the F-transfer step from adsorbed CH3F to the Pt(111) surface, CH3F* → CH3* + F* was studied in r2SCAN+rVV10//rev-vdW-DF2 (remark: the same calculation in rev-vdW-DF2 missed its lab check), where its E_a from the adsorbed reactant equals 1.77 eV and its E_TS relative to the gas-phase reactant equals 1.45 eV.
the reaction Ir(C2H4)(acac)* → Ir(acac)* + C2H4* on Ir(100) (acac: acetylacetonate) was studied in rev-vdW-DF2 (remark: this method missed its lab check), where its E_a from the adsorbed reactant equals 1.31 eV.
Within optB88-vdW//rev-vdW-DF2, the elementary step Al(N(CH3)2)F2* → F* + Al(N(CH3)2)F* on the Al termination of NiAl(100) (remark: the same calculation in rev-vdW-DF2 missed its lab check) is found to have an E_a from the adsorbed reactant of 0.47 eV and an E_TS relative to the gas-phase reactant of -2.71 eV.
surface-mediated loss of the CH2C(CH)CH2 ligand, Ru(CH2C(CH)CH2)* → Ru* + CH2C(CH)CH2*, on Al/Ru-terminated RuAl(110) was studied in RPBE//rev-vdW-DF2 (remark: the barrier may be far too high, as the path may not begin at the reactant's lowest pose), where its E_a from the adsorbed reactant equals 1.09 eV.